First-principles data

Formula & Space group & Case & Functional & Remark & Result \\
\hline
Mn2Rh3O7(OH) & P21/m & - & r²SCAN & - & volume 10.1 Å³/atom \\
ZnCu2O2 & P2_12_12 & - & r²SCAN & - & volume 12.5 Å³/atom \\
VSc2Te5 & R-3m & - & r²SCAN+rVV10 & the magnetic order is undecided & magnetic moment 0.16 μB/atom \\
Ti2B2O7 & C2/m & (100) surface & r²SCAN & - & surface energy 0.60 J/m2 \\
Ag3SeO4F & P-43m & - & HSE & - & calculated band gap 1.99 eV \\
Co3Mo4Si5 & Amm2 & - & r²SCAN & - & bulk modulus 265 GPa \\
Ti3HfO5 & Cm & - & r²SCAN+U & - & formation energy -2.94 eV/atom \\
InNi3Co2 & Cm & - & r²SCAN & - & density 8.93 g/cm³; energy above competing phases 41 meV/atom; cohesive energy 4.35 eV/atom; states at Fermi level 0.52 per eV per atom \\
YC3N5 & P2/m & - & r²SCAN+rVV10 & - & volume 13.7 Å³/atom \\
Fe5V12B2 & P4/mbm & - & r²SCAN & - & bulk modulus 173 GPa \\
Nb2CoC2 & I4/mmm & - & r²SCAN & - & bulk modulus 243 GPa \\
FeCuYSrO5 & P4mm & - & r²SCAN+U & - & formation energy -2.49 eV/atom \\
MoBeSiO6 & P1 & - & r²SCAN & - & bulk modulus 46 GPa \\
Cu2Y & Imma & no spin & r²SCAN & - & bulk modulus 87 GPa \\
Y2Mn3Ni & P63/mmc & - & r²SCAN & - & magnetic moment 0.50 μB/atom \\
Ni4CoFe & Pmmm & - & r²SCAN & - & volume 10.7 Å³/atom \\
Y2VO5 & P212121 & - & r²SCAN+U & - & shear modulus 67 GPa; Young's modulus 176 GPa \\
Ru3Tc & Pmmn & - & r²SCAN & - & formation energy -0.07 eV/atom \\
Ge2SbTe2 & R-3m & - & vdW-DF3-opt2 & - & volume 28.3 Å³/atom \\
NbCoPd4 & Amm2 & - & GGA-PBEsol & - & formation energy -0.24 eV/atom \\
Mo7C2 & Pmma & no spin & r²SCAN & - & density 9.55 g/cm³; cohesive energy 6.08 eV/atom; states at Fermi level 0.484 per eV per atom \\
GaZn2SbN4 & I-4 & - & HSE & - & calculated band gap 1.81 eV \\
OsTm4CaTe4 & I4/m & - & r²SCAN+rVV10 & 4f moments left out & magnetic moment 0.00 μB/atom \\
SnCo2BaN2 & Pmmm & - & r²SCAN & - & volume 17.4 Å³/atom \\